Calculated properties

1. beta-BeO, +0.5% uniaxial strain along [001]: Tersoff (force field) E(ε) − E(0) 0.289 meV/atom, longitudinal stress in uniaxial tension (+) or compression (−) 2.327 GPa